{"compound": "Si", "space_group": "No. 227", "system": "Sb on Si's site at the perfect screw dislocation, Burgers vector 1/2⟨110⟩, line along ⟨110⟩, core structure: glide set, reconstructed with a double period, one defect per 15.4 Å of line", "method": "HSE06 on r²SCAN geometries", "remark": "the same calculation in r2SCAN missed its lab check", "dislocation binding energy of the defect with charge +1, positive if attractive [eV]": 0.26}